Simulation summary

1. Se5 Te1 in #5: PBE+D3(BJ) (remark: doubtful: the gap is so narrow that the bands may be inverted) harmonic mean of the directional hole effective masses 0.178 m_e
2. Nb1 O5 Ta1 in #26, +1.5% biaxial strain in the (010) plane: r²SCAN (remark: doubtful) harmonic mean of the directional hole effective masses 4.833 m_e
3. Na2Li3F5 in I4/mmm: GGA-PBE (remark: doubtful) harmonic mean of the directional hole effective masses 3.593 m_e
4. Li4 O1 S3 Zr1 in #36, +1.6% uniaxial strain along [100]: GGA-PBEsol harmonic mean of the directional hole effective masses 1.160 m_e
5. Cl1 Hg1 I1 in #115: PBE+D3(BJ) (remark: doubtful) harmonic mean of the directional hole effective masses 0.545 m_e
6. Ba2 N2 Zn1 in #139, -3% biaxial strain in the (100) plane, other dimensions held: r²SCAN (remark: doubtful) harmonic mean of the directional hole effective masses 0.893 m_e
7. ordered BaZr₀.₅Ti₀.₅O₃ in #38: GGA-PBE (remark: doubtful) harmonic mean of the directional hole effective masses 1.354 m_e
8. O1 Se1 Zr1 in #115, on the lattice of ZrOS: GGA-PBEsol (remark: doubtful) harmonic mean of the directional hole effective masses 0.506 m_e
9. ordered Al₀.₅Ga₀.₅P₀.₇₅As₀.₂₅ in #6: GGA-PBEsol harmonic mean of the directional hole effective masses 0.295 m_e
10. Si in #12, -0.8% biaxial strain in the (001) plane: GGA-PBEsol (remark: doubtful: the gap is so narrow that the bands may be inverted) harmonic mean of the directional hole effective masses 0.240 m_e [lab value: unstrained Si (Fd-3m): hole mass 0.52 m_e (density-of-states, heavy and light bands, split-off band excluded)]
11. ordered AlSe₀.₅S₀.₅ in #31: mBJ harmonic mean of the directional hole effective masses 1.692 m_e
12. Bi1 Li1 O6 Te1 in #74: r²SCAN harmonic mean of the directional hole effective masses 3.176 m_e